Simulation summary

formula; case; method; remark; result
substitutional Ru on a Ti site at the C54 TiSi₂(001)/Ta-terminated WC-type TaN(0001) coincidence interface; area per solute 1.38 nm², commensurate at 7:19 surface cells, twist angle of 4.2°, in-plane strains of -1.2% and -1.8% in TaN, lattice axes labelled a < b < c; DFT-r2SCAN; "not checked against measurements; an idealized interface, with no sites tried inside the TaN; the host has moments that may be an artifact; the conductor would break within itself first"; substitutional-solute segregation energy to the TiSi₂ fracture surface from bulk TiSi₂ (negative for favorable segregation) -1.02 eV
Cl-terminated Si(111) with one Cl per top-layer Si atom; "etch step F2(g) → F (on its neighbour Si) + F (on the site's own Si), with the surface's Si-Si and Si-Si (the named bond) parted, and Si-Cl formed (the first reaction of F2 near the Si-Si back bond of (*Si)2SiCl2; once the site has reacted with 1 Cl2), 1.15 nm² slab cell"; transition-state theory on r²SCAN+rVV10; "this method missed its lab check on barriers; a structure isn't fully relaxed; an adsorbed atom starts beneath the surface; another bond may react more easily; includes the strain of a crowded layer"; "log10 of the rate per empty site in s⁻¹ for gas-phase reactant at 1 Torr crossing the barrier at 25 °C -3.0; log10 of the rate per empty site in s⁻¹ for gas-phase reactant at 1 Torr crossing the barrier at 250 °C -0.2; log10 of the rate per empty site in s⁻¹ for gas-phase reactant at 1 Torr crossing the barrier at 600 °C 1.5; log10(k/s⁻¹) from the adsorbed state at 25 °C 4.2"